First-principles data

Formula & System & Theory & Remark & Quadrupole coupling C_Q of ¹⁷O [MHz] \\
\hline
amorphous InGaZnO4 (cooled at 270 K/ps) & O atom (bonded to 3 In and 1 Zn at 2.03 to 2.19 Å), defect-free, quenched sample 7 & HSE06 on r2SCAN geometries & such values missed their lab check; a learned potential made the glass & -1.80 \\